| Compound | Space group | Case | Method | Remark | Result |
|---|---|---|---|---|---|
| a-InGaZnO<sub>4</sub> model prepared by cooling at 270 K/ps | - | Ga atom (with a share of the trapped electrons; neighbours O at 1.82, 1.90 and 1.93 Å; nearest metal In at 2.72 Å; 1.63 Å from the defect) at an O vacancy (charge 0; the missing O was bonded to 2 In and 1 Ga; nearest metals Ga at 1.6 Å, In at 1.7 Å, In at 2.5 Å, In at 3.5 Å and In at 3.5 Å) | LAK on r²SCAN geometries | such values missed their lab check; a learned potential made the glass | ⁷¹Ga quadrupole coupling constant (C_Q) 22.2 MHz; asymmetry η<sub>Q</sub> of the quadrupole coupling tensor 0.77 |
| aqueous cleavage of the Si-O bond of Si(OH)2(O⁻)-OSiH3 (a cluster model of SiO2 in an alkali) by OH⁻ | - | associative attack at 1 molar etchant, with 3 more water molecules included explicitly | ωB97M-V/C-PCM//B3LYP-D4 | this method missed its lab check; continuum solvation is poor at so high a charge | Gibbs free energy barrier at 25 °C (largest rise from the reactants or any preceding minimum) 53.2 kJ/mol; log10 of the Eyring rate constant per bond (s⁻¹) at 25 °C and 1 M etchant 3.5 |
| wurtzite GaN | P6<sub>3</sub>mc, #186 | F-H pair (F<sub>N</sub>–H<sub>i</sub>), charge +1, C1 symmetry, local vibrational mode: the 2nd highest of 4 | r2SCAN | - | harmonic vibrational frequency 1053 cm-1; ω<sub>harm</sub> (72-site cell, 1 k-point) 1050 cm-1; harmonic frequency with the defect's H replaced by D 781 cm-1 |
| clean Ru(0001) | - | butanoic acid adsorbed, 1.01 nm² surface unit cell | r²SCAN+rVV10 | - | shortest distance from the molecule's O to the surface's Ru 2.14 angstrom; max. Δd/d<sub>0</sub> of the molecule's O-H bonds on adsorption 4 %; adsorbate net charge from Bader analysis -0.05 e |